Crystal	System	Theory	Remark	Calculated mean energy of the majority-spin impurity band in the gap (above the valence band edge) [eV]	Calculated bottom of the majority-spin impurity band in the gap (above the valence band edge) [eV]	Calculated top of the majority-spin impurity band in the gap (above the valence band edge) [eV]	Filling of the majority-spin impurity band in the gap [%]	Share on C of the majority-spin impurity band in the gap [%]	Share on C's neighbors of the majority-spin impurity band in the gap [%]
heavily doped AlSb (F-43m) with 1.56% substitution of Al by C ([C] = 2.7×10²⁰ cm⁻³)	without spin-orbit coupling, r2SCAN+rVV10 cell size and shape kept as before doping, periodically spaced neutral dopants	TASK on r2SCAN geometries	not checked against measurements	0.79	0.50	0.86	94	17	51